Computed values

monoclinic sodium azide by HSE06@PBE → calculated bandgap 5.19 eV
Sn4S5TeSe2, two-dimensional (2D) nanosheet by DFT-PBE (remark: doubtful) → workfunction 5.36 eV
Ga3AlAs4 [Amm2], neutral As interstitial, 32-atom cell by DFT-PBEsol → maximum atomic displacement in the host lattice 1.350 Å
CoCdAs [P4/nmm], (100) surface, 4.0 Å film by DFT-PBEsol → DOS near EF (about ±0.2 eV) 0.973 states/eV per atom, spin polarization ratio near the Fermi energy -45.80 %, maximum site-projected spin moment 0.791 Bohr magnetons
orthorhombic TiCrH [No. 38] by DFT-PBEsol → length of lattice vector a 3.995 Å, unit-cell edge length b 3.172 Å, lattice parameter c 4.611 Å, crystal density 5.733 g/cc, average nearest-neighbor distance 1.824 Å, minimum distance between any two atoms 1.696 Å
TiGeSi [C2/c] by DFT-PBEsol → DOS near EF (about ±0.2 eV) 0.359 states/eV per atom
cubic GeC7 [No. 215] by DFT-PBEsol → aggregate shear-wave velocity VS 8.341 km/s, Debye temperature derived from elastic moduli 1419 K
(110) cubic LiCrRu2 surface [No. 225], 10.3-Å-thick slab by DFT-PBE (remark: doubtful) → surface formation energy 2.13 J m⁻²
AlSb (aluminum antimonide), neutral Sb vacancy (V_Sb), supercell of 32 atoms, under aluminum-rich conditions by SevenNet-l3i5 (machine-learned potential) → formation energy E_f 2.38 eV
orthorhombic ordered MoS1.5Se0.5 [No. 44], substitutional Fe impurity at the Mo site (Fe_Mo) (next to 2 S and 4 Se), 1/8 substitution by r2SCAN+D3(BJ) → length of lattice vector a 3.192 Å, unit-cell edge length b 24.93 Å, lattice parameter c 5.559 Å, average distance from the dopant site to its 6 nearest neighbors 2.414 Å, relative change in volume per atom -0.445 %
rhombohedral GeBiSbSe4 [No. 160], neutral Se self-interstitial (Se_i), 28-atom supercell by HSEsol → calculated gap between the highest occupied and lowest unoccupied levels 0.074 eV
(11-20) rhombohedral Nb2CN surface [No. 166], 4.7-Å-thick slab by DFT-r2SCAN → surface formation energy 2.97 J m⁻²